Computed values

We ran DFT (LDA) on AlCl3 (R-3) (on the lattice of FeCl3) and found that its hole effective mass m_h* harmonically averaged over directions is 1.209 m_e.
We ran r2SCAN+rVV10 on As4S3Te3 (R3m) and found that its hole effective mass m_h* harmonically averaged over directions is 0.246 m_e.
When Ga6P5As (C222) is calculated with DFT-PBEsol, the hole effective mass m_h* harmonically averaged over directions is 0.188 m_e.
When PbZrO3 (I4/mcm) is calculated with DFT-PBEsol (remark: doubtful), the hole effective mass m_h* harmonically averaged over directions is 0.731 m_e.
When Zn2SO (Cm) is calculated with DFT-PBEsol, the hole effective mass m_h* harmonically averaged over directions is 0.431 m_e.
When HfTiO4 (Pmc21) (+1.5% biaxial strain in the (100) plane, other dimensions held) is calculated with DFT-PBEsol, the hole effective mass m_h* harmonically averaged over directions is 2.509 m_e, the strain energy E_s is 4.367 meV per atom and the half-trace of the in-plane stress tensor (compression negative) is 2.775 GPa.
When InGa2Al3N6 (Cm) (at 16 GPa) is calculated with DFT-PBE (remark: doubtful), the hole effective mass m_h* harmonically averaged over directions is 0.794 m_e.
When Tl2ClI (Amm2) is calculated with DFT (LDA), the hole effective mass m_h* harmonically averaged over directions is 0.295 m_e.
When SnGe3Se4 (Cc) is calculated with DFT-PBE, the hole effective mass m_h* harmonically averaged over directions is 0.472 m_e.
When berlinite (AlPO4) (P3_121) is calculated with DFT-PBE (remark: doubtful), the hole effective mass m_h* harmonically averaged over directions is 3.906 m_e.
When BaSr2MgGe2O8 (P-3m1) (-4.5% biaxial strain in the (0001) plane) is calculated with PBE+D3(BJ) (remark: doubtful), the hole effective mass m_h* harmonically averaged over directions is 1.373 m_e.
We ran DFT-PBE on a free-standing 2D crystal of Mg2SnSe6S (remark: doubtful) and found that its hole effective mass m_h* harmonically averaged over directions is 0.886 m_e.
We ran DFT (LDA) on YLuAl2O6 (P-3m1) and found that its hole effective mass m_h* harmonically averaged over directions is 1.272 m_e.
We ran DFT (LDA) on W3MoSe8 (Pmm2) and found that its hole effective mass m_h* harmonically averaged over directions is 0.815 m_e.
We ran DFT-PBE on Sr2PbHf3O9 (P4/mmm) and found that its hole effective mass m_h* harmonically averaged over directions is 1.652 m_e.
When ScGaAl2N4 (P2/m) is calculated with mBJ, the hole effective mass m_h* harmonically averaged over directions is 0.681 m_e.
When Zn5Se2Te3 (R3m) is calculated with DFT-r2SCAN, the hole effective mass m_h* harmonically averaged over directions is 0.257 m_e.
We ran vdW-DF-cx on SnHf5N8 (F-43m) and found that its hole effective mass m_h* harmonically averaged over directions is 0.564 m_e.
When BaTiO2S (P4/mmm) (on the lattice of PbTiO2S) is calculated with DFT-PBE, the hole effective mass m_h* harmonically averaged over directions is 0.531 m_e.
When Cs2PtC2 (P-3m1) (-2.25% biaxial strain in the (10-10) plane) is calculated with DFT-PBE (remark: doubtful), the hole effective mass m_h* harmonically averaged over directions is 0.317 m_e.
We ran GLLB-SC on a free-standing 2D crystal of BiSbSeTe2 (+3% uniaxial strain in its plane, at right angles to a shortest lattice vector) and found that its hole effective mass m_h* harmonically averaged over directions is 0.472 m_e.
We ran DFT-PBE on TiCl4 (P2/c) (on the lattice of HfCl4) (remark: doubtful) and found that its hole effective mass m_h* harmonically averaged over directions is 3.148 m_e.
When KNbCl6 (I-4m2) is calculated with revPBE (remark: doubtful), the hole effective mass m_h* harmonically averaged over directions is 1.674 m_e.
When BaZrS3 (P3m1) is calculated with PW91, the hole effective mass m_h* harmonically averaged over directions is 0.927 m_e.
We ran DFT-PBEsol on Y2ScAlO6 (P4/mmm) (at 10 GPa) (remark: doubtful) and found that its hole effective mass m_h* harmonically averaged over directions is 0.803 m_e.
When B2PN (P-4m2) (-2.4% biaxial strain in the (001) plane, other dimensions held) is calculated with DFT-PBEsol (remark: doubtful: the gap is so narrow that the bands may be inverted), the hole effective mass m_h* harmonically averaged over directions is 0.202 m_e.
When CdSnGe2O7 (C2) is calculated with DFT-r2SCAN, the hole effective mass m_h* harmonically averaged over directions is 2.331 m_e.
When Hf2Zr2S3Se5 (P3m1) (+1% biaxial strain in the (0001) plane) is calculated with PBE+D3(BJ) (remark: doubtful: the gap is so narrow that the bands may be inverted), the hole effective mass m_h* harmonically averaged over directions is 0.259 m_e.
When ScPb2TaO6 (Pmm2) (+1% biaxial strain in the (001) plane) is calculated with DFT-PBEsol (remark: doubtful), the hole effective mass m_h* harmonically averaged over directions is 0.698 m_e.
When GaAl2P3 (P3m1) (-2.4% biaxial strain in the (0001) plane) is calculated with DFT-PBEsol, the hole effective mass m_h* harmonically averaged over directions is 0.299 m_e.
When Sr3Hf2SnO9 (P4/mmm) (at 5 GPa) is calculated with LAK, the hole effective mass m_h* harmonically averaged over directions is 1.325 m_e.
When GaAl5P6 (Cm) (-0.8% uniaxial strain along [010]) is calculated with DFT (LDA), the hole effective mass m_h* harmonically averaged over directions is 0.304 m_e.